| compound | space group | case | functional | remark | surface energy σ [J m⁻²] |
|---|---|---|---|---|---|
| orthorhombic TiTa2C3(010) | Immm, #71 | 8.9 Å thick film | BLYP | doubtful: it includes the strain energy of another functional's geometry | 1.1 |
| tetragonal ordered W0.25Mo0.75(110) | P4/mmm, #123 | 6.7 Å thick film | PET-OMat-S (machine-learned potential) | - | 2.9 |
| tetragonal Zn2FeNb(110) | P4/mmm, #123 | 3.9 Å thick film | PBEsol | - | 1.8 |
| orthorhombic In4CuAg(110) | Cmme, #67 | 9.4 Å thick film | optB88-vdW | doubtful: it includes the strain energy of another functional's geometry | 0.6 |
| cubic Al2NiLi(110) | Fm-3m, #225 | 4.2 Å thick film | PBE | - | 1.1 |
| orthorhombic Ga2Zr(010) | Cmmm, #65 | 13.0 Å thick film | PBEsol | doubtful: it includes the strain energy of another functional's geometry | 1.4 |
| tetragonal copper(II) oxide(101) | P42/mmc, #131 | 10.1 Å thick film | PBEsol | - | 0.7 |
| tetragonal Al2MnMo3(110) | P4mm, #99 | 8.7 Å thick film | MACE-MPA-0 (machine-learned potential) | - | 2.1 |